With DFT-PBEsol, we obtain for CaIn$_{2}$TiO$_{6}$ [R3, no. 146] an E$_{form}$ of -2.35 eV atom⁻¹.
With DFT-PBEsol, we obtain for InGaB$_{2}$P$_{4}$ [Amm2, no. 38] an E$_{form}$ of -0.06 eV atom⁻¹.
When RuSi (phase not stated) is measured, the formation enthalpy is -67 kJ/mol (298 K). With DFT-PBEsol, we obtain for RuSi [Pnma] an E$_{form}$ of -0.61 eV atom⁻¹.
Calculations on Zr2Si3C4Ge [I-4m2] with revTPSS (remark: doubtful: it includes the strain energy of another functional's geometry) yield an E$_{form}$ of 0.05 eV atom⁻¹.
Calculations on TiMo$_{5}$Ge$_{2}$ [P$\bar{4}$m2, no. 115] with optB88-vdW yield an E$_{form}$ of -0.18 eV atom⁻¹.
With DFT-PBEsol, we obtain for ScZr$_{2}$HgN [P4/mmm, no. 123] an E$_{form}$ of -1.07 eV atom⁻¹.
Calculations on Y$_{2}$Ir$_{2}$In [Immm, no. 71] with r2SCAN+D3(BJ) yield an E$_{form}$ of -0.86 eV atom⁻¹.
Calculations on ScZr$_{2}$Zn$_{6}$ [P6/mmm, no. 191] with LAK (remark: doubtful: it includes the strain energy of another functional's geometry) yield an E$_{form}$ of -0.32 eV atom⁻¹.
With rSCAN, we obtain for CdMg$_{2}$O$_{3}$ [P$\bar{3}$m1, no. 164] an E$_{form}$ of -2.35 eV atom⁻¹.
With DFT-HSE06, we obtain for Be$_{4}$CdS$_{5}$ [I$\bar{4}$m2, no. 119] (remark: doubtful: it includes the strain energy of another functional's geometry) an E$_{form}$ of -1.03 eV atom⁻¹.
Calculations on Zn$_{2}$Cd$_{2}$STe$_{3}$ [C2, no. 5] with r2SCAN+D4+SOC yield an E$_{form}$ of -0.61 eV atom⁻¹.
Calculations on NbPt2S5Se [P3m1] with HSE06+D3(BJ) yield an E$_{form}$ of -0.70 eV atom⁻¹.
With BLYP, we obtain for BaPtAl$_{6}$ [P4/mmm, no. 123] (remark: doubtful: it includes the strain energy of another functional's geometry) an E$_{form}$ of -0.63 eV atom⁻¹.
With DFT-PBEsol, we obtain for Ca$_{3}$GeO [Imma, no. 74] an E$_{form}$ of -1.64 eV atom⁻¹.
Calculations on Ti3Ta2NbFe3Ru3 [Cmm2] with r2SCAN+rVV10 yield an E$_{form}$ of -0.38 eV atom⁻¹.
Calculations on InGaAl2AsPSb2 [P1] with DFT-HSE06 yield an E$_{form}$ of -0.34 eV atom⁻¹.
With SevenNet-l3i5 (machine-learned potential), we obtain for Mn$_{2}$GeSiAs$_{4}$ [I$\bar{4}$, no. 82] (remark: not the ground state) an E$_{form}$ of 0.01 eV atom⁻¹.
Calculations on Sr$_{2}$Au$_{3}$Ga [Pmm2, no. 25] with OFR2 yield an E$_{form}$ of -0.70 eV atom⁻¹.
Calculations on RbKCaSnO$_{4}$ [P2/m, no. 10] with mBEEF yield an E$_{form}$ of -2.12 eV atom⁻¹.
Calculations on Y$_{3}$LuAl$_{4}$ [Im$\bar{3}$m, no. 229] with PET-OMat-S (machine-learned potential) yield an E$_{form}$ of -0.41 eV atom⁻¹.
With WC, we obtain for IrAlCu$_{6}$ [P4/mmm, no. 123] (remark: doubtful: it includes the strain energy of another functional's geometry) an E$_{form}$ of -0.05 eV atom⁻¹.
Calculations on BeZn$_{5}$S$_{4}$Te$_{2}$ [Cm, no. 8] with DFT-r2SCAN yield an E$_{form}$ of -0.78 eV atom⁻¹.
With rVV10, we obtain for titanium triselenide [P2$_{1}$/m, no. 11] an E$_{form}$ of -0.78 eV atom⁻¹.
With DFT-r2SCAN, we obtain for Ca$_{2}$Zn$_{3}$ [P$\bar{3}$m1, no. 164] an E$_{form}$ of -0.20 eV atom⁻¹.
Calculations on TiRhAu [C2/c, no. 15] with PET-OMat-S (machine-learned potential) yield an E$_{form}$ of -0.53 eV atom⁻¹.
Calculations on SrPtZn [P4/nmm, no. 129] with DFT-r2SCAN yield an E$_{form}$ of -0.75 eV atom⁻¹.
With PET-OMat-S (machine-learned potential), we obtain for BaIn$_{2}$Sb [P4mm, no. 99] an E$_{form}$ of -0.51 eV atom⁻¹.
With DFT-PBEsol, we obtain for Sr$_{4}$SSe$_{3}$ [Pmmm, no. 47] an E$_{form}$ of -2.11 eV atom⁻¹.
With DFT-PBEsol, we obtain for V$_{2}$MoIr [Fm$\bar{3}$m, no. 225] an E$_{form}$ of -0.35 eV atom⁻¹.
Calculations on Mo$_{5}$S$_{6}$Se$_{4}$ [Cm, no. 8] with HSE06+D3(BJ) (remark: doubtful: it includes the strain energy of another functional's geometry) yield an E$_{form}$ of -0.93 eV atom⁻¹.
With DFT-HSE06, we obtain for Ca$_{4}$Mg$_{4}$SnGe$_{3}$ [I4mm, no. 107] an E$_{form}$ of -0.58 eV atom⁻¹.
Calculations on cesium hexafluoroaurate(V) [R$\bar{3}$m, no. 166] with PET-MAD-S 1.6 (machine-learned potential) yield an E$_{form}$ of -1.72 eV atom⁻¹.